Computed values

compound	symmetry	case	functional	NQCC of ¹¹⁵In [MHz]	Voronoi spin population of the atom [electrons]
bixbyite In2O3	No. 206	C–Ti complex (C_O–Ti_In), charge +2, spin 1/2, on the In site with 6 O at a mean 2.19 Å, about C1 symmetry, nucleus: In with 5 O at 2.09 to 2.18 Å, 3.5 Å from the atom with the most spin	r2SCAN on HSE06 geometries	298	0.004